Computed values

r²SCAN + SOC run on BaZn2(BO3)2 [P2_12_12_1, No. 19], hole transport (remark: The holes are so heavy that they may hop rather than move in bands, which the calculation assumes) finished: Seebeck coefficient (1e+18 cm⁻³ doping, 300 K) = 826 μV/K, Seebeck coefficient (1e+19 cm⁻³ doping, 300 K) = 627 μV/K, Seebeck coefficient (1e+20 cm⁻³ doping, 300 K) = 429 μV/K, Seebeck coefficient (1e+21 cm⁻³ doping, 300 K) = 230 μV/K